First-principles data

r2SCAN run on Hf2Te3(11-20) slab [#148] finished: work function = 4.5 eV
r²SCAN+U run on ScV2O6(010) slab [#11], on: cation finished: ΔE_ads(CO) at a metal/metalloid cation site = -0.35 eV, ΔE_ads(H2O) at a metal/metalloid cation site = -0.92 eV, E_ads(CO) − E_ads(H2O) on a metal or metalloid ion = 0.57 eV
r2SCAN run on LiBaSb(10-12) slab [#194] finished: E_vac − E_VBM = 3.5 eV
the study of a defect (r²SCAN, against HSE06's band edges, with one trapped carrier's self-interaction removed) run on ordered ZnSe0.875S0.125 [#216], substitutional As on the S site finished: E_f(defect) at EF = (EV + EC)/2 for the most favorable chemical potentials = 0.36 eV, defect formation energy at mid-gap on the lowest-energy site under the most favorable growth conditions = 0.36 eV